{"formula": "YRhAu2", "sg": "P4/mmm", "xc": "r²SCAN", "formation enthalpy [eV per atom]": -0.7}
{"formula": "MoPt", "sg": "P21/m", "xc": "SCAN", "remark": "doubtful: it includes the strain energy of another functional's geometry", "formation enthalpy [eV per atom]": -0.3}
{"formula": "ordered CdSn0.5Si0.5As2", "sg": "I-4, #82", "xc": "LDA", "formation enthalpy [eV per atom]": -0.1}
{"formula": "GaCu2Y2", "sg": "Cmmm, #65", "xc": "GGA-PBEsol", "formation enthalpy [eV per atom]": -0.4}